| Formula | Case | Method | Remark | Shortest Re–S bond length, q = -2 [Å] | off-center displacement of Re (charge state -2) [Å] | Shortest Re–S bond length, q = -3 [Å] | off-center displacement of Re (charge state -3) [Å] |
|---|---|---|---|---|---|---|---|
| stibnite Sb2S3 | Sb-site Re (Re_Sb), 4c Wyckoff site, 6 S neighbors, mean distance 2.84 Å | r2SCAN+rVV10 | this charge state isn't settled | 2.37 | 0.11 | 2.35 | 0.11 |